Calculated properties

Q: What does PBEsol+DMFT give for Cd2SnCuO4 (Imm2)?
A: The largest long-lived d-shell local moment in the paramagnetic state is 0.814 Bohr magnetons and the largest instantaneous d-shell moment m_inst is 0.939 Bohr magnetons.

Task: estimate the PBEsol+DMFT result for orthorhombic AlCuNi (Imma).
Answer: largest long-lived d-shell local moment in the paramagnetic state 0.080 Bohr magnetons, largest instantaneous d-shell moment m_inst 0.991 Bohr magnetons and mass enhancement m*/m 1.336

Q: What does PBEsol+DMFT give for orthorhombic Nb2Pd (Fmmm)?
A: The largest long-lived d-shell local moment in the paramagnetic state is 0.028 Bohr magnetons, the largest instantaneous d-shell moment m_inst is 1.744 Bohr magnetons and the mass enhancement m*/m is 1.109.

Q: What does PBEsol+DMFT give for SrNiGa6 (P4/mmm)?
A: The largest long-lived d-shell local moment in the paramagnetic state is 0.028 Bohr magnetons, the largest instantaneous d-shell moment m_inst is 0.960 Bohr magnetons and the mass enhancement m*/m is 1.037.

Q: What does PBEsol+DMFT give for orthorhombic manganese monoboride (MnB) (Cmcm) (under biaxial strain of -0.8% in the (010) plane)?
A: The largest long-lived d-shell local moment in the paramagnetic state is 1.035 Bohr magnetons, the largest instantaneous d-shell moment m_inst is 2.127 Bohr magnetons and the mass enhancement m*/m is 2.528.

Task: estimate the PBEsol+DMFT result for rhombohedral manganese diboride (MnB2) (R-3m).
Answer: largest long-lived d-shell local moment in the paramagnetic state 0.424 Bohr magnetons, largest instantaneous d-shell moment m_inst 1.904 Bohr magnetons and mass enhancement m*/m 1.517

Q: What does PBEsol+DMFT give for MnFe2PdCo2 (P4mm)?
A: The largest long-lived d-shell local moment in the paramagnetic state is 3.754 Bohr magnetons and the largest instantaneous d-shell moment m_inst is 3.873 Bohr magnetons.

Q: What does PBEsol+DMFT give for trigonal CrNaSe2 (P-3m1) (under an applied pressure of 3 GPa)?
A: The largest long-lived d-shell local moment in the paramagnetic state is 3.162 Bohr magnetons and the largest instantaneous d-shell moment m_inst is 3.366 Bohr magnetons.

Q: What does PBEsol+DMFT give for hcp Fe (P63/mmc)?
A: The largest long-lived d-shell local moment in the paramagnetic state is 0.325 Bohr magnetons, the largest instantaneous d-shell moment m_inst is 1.855 Bohr magnetons and the mass enhancement m*/m is 1.548.

Task: estimate the PBEsol+DMFT result for cubic MgO4Ti2 (uniaxially strained by -1.2% along [111]).
Answer: largest long-lived d-shell local moment in the paramagnetic state 0.420 Bohr magnetons, largest instantaneous d-shell moment m_inst 1.356 Bohr magnetons and mass enhancement m*/m 1.733

Q: What does PBEsol+DMFT give for cubic AuPdTlZr (F-43m)?
A: The largest long-lived d-shell local moment in the paramagnetic state is 0.011 Bohr magnetons, the largest instantaneous d-shell moment m_inst is 0.712 Bohr magnetons and the mass enhancement m*/m is 1.006.

Task: estimate the PBEsol+DMFT result for tetragonal CrPt6V (P4/mmm) (under biaxial strain of +0.75% in the (001) plane).
Answer: largest long-lived d-shell local moment in the paramagnetic state 3.936 Bohr magnetons and largest instantaneous d-shell moment m_inst 4.089 Bohr magnetons

Q: What does PBEsol+DMFT give for monoclinic LuNbS4 (C2/c)?
A: The largest long-lived d-shell local moment in the paramagnetic state is 0.017 Bohr magnetons and the largest instantaneous d-shell moment m_inst is 1.632 Bohr magnetons.

Task: estimate the PBEsol+DMFT result for tetragonal Al4InRhSc (P4/mmm).
Answer: largest long-lived d-shell local moment in the paramagnetic state 0.033 Bohr magnetons, largest instantaneous d-shell moment m_inst 1.090 Bohr magnetons and mass enhancement m*/m 1.010

Task: estimate the PBEsol+DMFT result for orthorhombic Cu3Ga2Ni3 (Pmmm).
Answer: largest long-lived d-shell local moment in the paramagnetic state 0.051 Bohr magnetons, largest instantaneous d-shell moment m_inst 0.983 Bohr magnetons and mass enhancement m*/m 1.224

Task: estimate the PBEsol+DMFT result for orthorhombic manganese(II) selenide (MnSe) (Cmcm) (remark: not the ground state).
Answer: largest long-lived d-shell local moment in the paramagnetic state 4.463 Bohr magnetons and largest instantaneous d-shell moment m_inst 4.508 Bohr magnetons

Q: What does PBEsol+DMFT give for Fe6Cu3PdIr2 (P4/mmm)?
A: The largest long-lived d-shell local moment in the paramagnetic state is 2.530 Bohr magnetons and the largest instantaneous d-shell moment m_inst is 2.758 Bohr magnetons.

Q: What does PBEsol+DMFT give for tetragonal NiTa4 (I4/m)?
A: The largest long-lived d-shell local moment in the paramagnetic state is 0.124 Bohr magnetons, the largest instantaneous d-shell moment m_inst is 1.074 Bohr magnetons and the mass enhancement m*/m is 1.092.

Task: estimate the PBEsol+DMFT result for tetragonal AuPPd5 (P4/mmm).
Answer: largest long-lived d-shell local moment in the paramagnetic state 0.032 Bohr magnetons, largest instantaneous d-shell moment m_inst 0.727 Bohr magnetons and mass enhancement m*/m 1.042

Task: estimate the PBEsol+DMFT result for Tl2LiMnH6 (P-3m1) (on the lattice of Cs2LiMnH6).
Answer: largest long-lived d-shell local moment in the paramagnetic state 3.029 Bohr magnetons and largest instantaneous d-shell moment m_inst 3.268 Bohr magnetons

Task: estimate the PBEsol+DMFT result for tetragonal NV8 (P4_2/mnm).
Answer: largest long-lived d-shell local moment in the paramagnetic state 0.234 Bohr magnetons, largest instantaneous d-shell moment m_inst 1.897 Bohr magnetons and mass enhancement m*/m 1.332

Task: estimate the PBEsol+DMFT result for hexagonal Fe2GeZn3 (P6_3/mmc).
Answer: largest long-lived d-shell local moment in the paramagnetic state 2.018 Bohr magnetons and largest instantaneous d-shell moment m_inst 2.402 Bohr magnetons

Task: estimate the PBEsol+DMFT result for Ta2VSiC4 (P3m1).
Answer: largest long-lived d-shell local moment in the paramagnetic state 0.106 Bohr magnetons, largest instantaneous d-shell moment m_inst 1.687 Bohr magnetons and mass enhancement m*/m 1.067

Q: What does PBEsol+DMFT give for tetragonal AgAuMn (I4mm)?
A: The largest long-lived d-shell local moment in the paramagnetic state is 3.833 Bohr magnetons and the largest instantaneous d-shell moment m_inst is 3.920 Bohr magnetons.

Task: estimate the PBEsol+DMFT result for triclinic AgCu2MnSe4 (P1).
Answer: largest long-lived d-shell local moment in the paramagnetic state 3.693 Bohr magnetons and largest instantaneous d-shell moment m_inst 3.881 Bohr magnetons

Q: What does PBEsol+DMFT give for tetragonal AsBaMn (P4/nmm) (same cell size and shape as BaMnP)?
A: The largest long-lived d-shell local moment in the paramagnetic state is 2.234 Bohr magnetons and the largest instantaneous d-shell moment m_inst is 2.788 Bohr magnetons.

Task: estimate the PBEsol+DMFT result for rhombohedral BaGeRhSr (R3m).
Answer: largest long-lived d-shell local moment in the paramagnetic state 0.081 Bohr magnetons, largest instantaneous d-shell moment m_inst 1.076 Bohr magnetons and mass enhancement m*/m 1.045

Task: estimate the PBEsol+DMFT result for MgTiCu4 (F-43m).
Answer: largest long-lived d-shell local moment in the paramagnetic state 0.442 Bohr magnetons, largest instantaneous d-shell moment m_inst 1.801 Bohr magnetons and mass enhancement m*/m 1.262

Q: What does PBEsol+DMFT give for tetragonal IrPd2 (I4/mmm)?
A: The largest long-lived d-shell local moment in the paramagnetic state is 0.063 Bohr magnetons, the largest instantaneous d-shell moment m_inst is 0.768 Bohr magnetons and the mass enhancement m*/m is 1.057.

Q: What does PBEsol+DMFT give for orthorhombic Co5Ni3 (Cmmm) (uniaxially strained by +2.25% along [100])?
A: The largest long-lived d-shell local moment in the paramagnetic state is 1.032 Bohr magnetons, the largest instantaneous d-shell moment m_inst is 1.681 Bohr magnetons and the mass enhancement m*/m is 2.611.

Q: What does PBEsol+DMFT give for tetragonal CoIrNb6 (I4/mmm)?
A: The largest long-lived d-shell local moment in the paramagnetic state is 0.524 Bohr magnetons, the largest instantaneous d-shell moment m_inst is 1.736 Bohr magnetons and the mass enhancement m*/m is 1.266.

Q: What does PBEsol+DMFT give for tetragonal CoMn3Si4Y2 (P-4m2)?
A: The largest long-lived d-shell local moment in the paramagnetic state is 2.039 Bohr magnetons and the largest instantaneous d-shell moment m_inst is 2.649 Bohr magnetons.